{"compound": "orthorhombic CdPd₂Ca₂", "space_group": "No. 71", "method": "r2SCAN meta-GGA", "shear modulus μ [GPa]": 24.7, "elastic modulus (E) [GPa]": 65.7, "lateral contraction ratio ν": 0.33, "crystal density [g/cc]": 5.95, "bulk modulus −V(∂P/∂V) [GPa]": 63.0, "AU": 0.44}
{"compound": "trigonal CuPd₃Sr₂Si₂", "space_group": "No. 156", "method": "r2SCAN meta-GGA", "shear modulus μ [GPa]": 28.5, "elastic modulus (E) [GPa]": 75.8, "lateral contraction ratio ν": 0.33, "crystal density [g/cc]": 6.12, "bulk modulus −V(∂P/∂V) [GPa]": 71.3, "AU": 1.0}